Simulation summary

formula & space group & case & method & result \\
\hline
TiSe & P63/mmc & -1% uniaxial strain along [0001] & rMS-RPBEl & density of states within about 0.2 eV of the Fermi level 0.573 states/eV per atom; mean Fermi velocity 2.486 10⁵ m/s; energy relative to the unstrained cell 1.029 meV/atom; uniaxial stress, positive in tension -1.882 GPa \\
AsGaMo & P4/nmm & lattice parameters set to TaGaAs values & HSE06 & density of states within about 0.2 eV of the Fermi level 0.069 states/eV per atom \\
Al3Ca3Ga2Zn & P-62m & - & TM & density of states within about 0.2 eV of the Fermi level 0.396 states/eV per atom \\
CrRh4 & I4/m & uniaxial strain ∥ [100]: +0.5% & MGGAC & density of states within about 0.2 eV of the Fermi level 0.957 states/eV per atom; spin polarisation near the Fermi level 23.80 %; largest spin moment on one atom 3.069 μB \\